Simulation summary

Hf₀.₅Zr₀.₅O₂ in the tetragonal P42/nmc structure with Er replacing 6.25% of the cations, charge-balanced by vacancies on 1.56% of the O sites, 0% biaxial strain relative to the polar phase's (111) plane, lowest-energy orientation for this phase, one Hf₁₅Zr₁₅Er₂O₆₃ SQS cell; r²SCAN+rVV10; average Bader charge of Er 2.23 e; average Bader charge of Hf 2.73 e; average Bader charge of Zr 2.70 e; average Bader charge of O -1.36 e
ZrO₂ in the tetragonal P42/nmc structure with Er replacing 6.25% of the cations, charge-balanced by vacancies on 1.56% of the O sites, unstressed, disorder represented by a single Zr₃₀Er₂O₆₃ quasirandom cell; r²SCAN+rVV10; average Bader charge of Er 2.23 e; average Bader charge of Zr 2.70 e; average Bader charge of O -1.35 e